| crystal | case | method | remark | lg(r_net / s⁻¹) per site, competing pathways excluded, T = 150 °C | lg(r_net / s⁻¹) per site, competing pathways excluded, T = 250 °C | lg(r_net / s⁻¹) per site, competing pathways excluded, T = 350 °C |
|---|---|---|---|---|---|---|
| amorphous SiO₂ surface with an OH density of 4.1 nm⁻² | reaction O-[C3H9Si]* + Hf(OtBu)4 → O-Hf(OtBu)3* + [C3H9Si]OtBu (Hf(OtBu)4 = tetrakis(tert-butoxo)hafnium) at a full inhibitor layer of (dimethylamino)trimethylsilane (bound by SiMe3(NMe2) + H* → SiC3H9* + C2H7N; 2.8 per nm²), lateral cell area 1.45 nm², under 10 Pa of gas | transition-state theory on r2SCAN+rVV10 | not checked against measurements; one patch of a glass that a learned potential made; the slab has a lower form; with estimated vibrations | -33.2 | -28.4 | -25.2 |